Simulation summary

We ran SevenNet-l3i5 (machine-learned potential) on W4Nb7Mo (I4/mmm) and found that its formation energy from the elements is -0.09 eV atom⁻¹.
We ran PET-OMat-S+D3(BJ) (machine-learned potential) on ordered InP0.2As0.6Sb0.2 (R3m, No. 160) and found that its formation energy from the elements is -0.12 eV atom⁻¹.
When Y4ZnAl3 (P4/mmm, No. 123) is calculated with PBEsol, the formation energy from the elements is -0.43 eV atom⁻¹.
When NbAg (P4/nmm, No. 129) is calculated with TM, the formation energy from the elements is 0.12 eV atom⁻¹.